BaSr₂MnO₅ in I4/mcm, #140 was studied in r2SCAN+U, where its volume equals 15 Å3/atom.
LaBi₃Cr₄O₁₂ in Pm, #6 was studied in r2SCAN+U, where its volume equals 12 Å3/atom.
Within r2SCAN+rVV10, C₁₃H₁₄O₃S in P1̄, #2 is found to have a volume of 9 Å3/atom.
Within r2SCAN, Pd₄Zn₂GaSn in P4/mmm, #123 is found to have a volume of 15 Å3/atom.
Sr₂CaPd₄Bi₃ in P4̄m2, #115 was studied in r2SCAN+rVV10, where its volume equals 25 Å3/atom.
NiU₂O₆ in P321, #150 was studied in r2SCAN+U, where its volume equals 13 Å3/atom.
Hf3Zr3RhSb2 in P-62m was studied in r2SCAN, where its volume equals 21 Å3/atom.
Within r2SCAN+U+rVV10, InGa2TiBr6 in P-1 is found to have a volume of 28 Å3/atom.
Ca2ScZn3 in Cmmm was studied in r2SCAN, where its volume equals 22 Å3/atom.
PdCuAu₂ in P4/mmm, #123 was studied in r2SCAN, where its volume equals 15 Å3/atom.
Within r2SCAN+rVV10, KGeAs in P6₃mc, #186 is found to have a volume of 27 Å3/atom.
Zr₃Ru₂RhGa₃ in P6̄2m, #189 was studied in r2SCAN, where its volume equals 17 Å3/atom.